Computed values

1. TiPdCuIn (space group F-43m): DFT-PBEsol formation energy per atom -0.4 eV atom⁻¹